amorphous InGaZnO₄ with 6.9 OH/nm², band of the O-H stretch of hydrogen-bonded OH bonded to Ga (one mode per cell) at the reacting site before the step O-ZrCl3* + H2O → O-ZrCl2(OH)* + HCl (earlier: ZrCl4 binds at O-H and loses Cl as HCl), 1.2 nm² per periodic cell by r2SCAN+rVV10 (remark: not checked against measurements; one small patch, and a learned potential made the glass; other bonds also changed, which the equation doesn't show) -> infrared intensity (per cell, field normal to the surface) 1.1 km/mol
MgO (Fm-3m), Sc on Mg's site next to a vacancy of Mg, charge +1, spin 1, about C2v symmetry, nucleus: O with 5 Mg at 2.04 to 2.08 Å, 3.04 Å from the atom with the most spin, mean of 2 alike by DFT-HSE06 (remark: HSE06, which gave the structure, may spread the hole too far) -> principal ¹⁷O hyperfine value (smallest in size) 1.19 MHz, principal ¹⁷O hyperfine value (middle in size) 3.01 MHz, principal ¹⁷O hyperfine value (largest in size) -23.2 MHz, core-polarization part of the isotropic ¹⁷O hyperfine coupling 7.77 MHz
O₄SiZr (I4₁/amd, tetragonal), Bi on the Si site by DFT-r2SCAN -> unpaired electrons (charge +1) 0.0, unpaired electrons (charge 0) 1, unpaired electrons (charge -1) 0.0, local moment on the Bi atom (charge 0, in its PAW sphere) 0.20 μB
H-passivated 2×1 Si(100) surface with each dimer atom capped by a single H, one impact of a neutral 25 eV H atom, perpendicular incidence, path 1.92 Å from one Si lying 1.2 Å below the top and 0.14 Å from a second Si lying 2.5 Å below the top, slab temperature 0 K, depths referenced to the highest host atom, positive downward by r2SCAN molecular dynamics (remark: the pseudopotentials make the closest collision's repulsion too low; one trajectory, not a mean) -> kinetic energy of the slab (at 0.1 fs) 0.00 eV, kinetic energy of the slab (at 1 fs) 0.00 eV, kinetic energy of the slab (at 1.9 fs) 0.00 eV, kinetic energy of the slab (at 2.9 fs) 0.00 eV, kinetic energy of the slab (at 3.8 fs) 0.00 eV, kinetic energy of the slab (at 4.7 fs) 0.00 eV